Calculated properties

PBEsol ΔSCF on r2SCAN+rVV10 geometries run on hydroxylated monoclinic HfO₂ (001) facet with 7.6 μ-OH groups per nm², F atom (bonded to B; accepting an H bond from O; one of 2 alike) of intact adsorbed BF3, at a coverage of 0.95/nm² (remark: its lab check passed, but had no case like this) finished: core-level F 1s binding energy (from the vacuum level of the adsorbate-free surface, calibrated to one measured line) = 691.21 eV